{"compound": "YHBrI", "space_group": "R3m", "method": "RPA@r²SCAN", "remark": "doubtful: it includes the strain energy of another functional's geometry", "energy of formation [eV/atom]": -1.7}
{"compound": "Mo4Ti3Ta", "space_group": "Pmmm, no. 47", "method": "WC", "remark": "doubtful: it includes the strain energy of another functional's geometry", "energy of formation [eV/atom]": -0.1}